B2H6 adsorbed on bare W(110), coverage 0.88 per nm², intact | r²SCAN+rVV10 (remark: partly dissociated, with a bond stretched by over 18%; at best metastable, as a reacted form is lower in r2SCAN+rVV10) | shortest bond from adsorbate B to surface W 2.32 Å | shortest bond from adsorbate H to surface W 1.79 Å | largest change in B-H bond length on adsorption 0.241 Å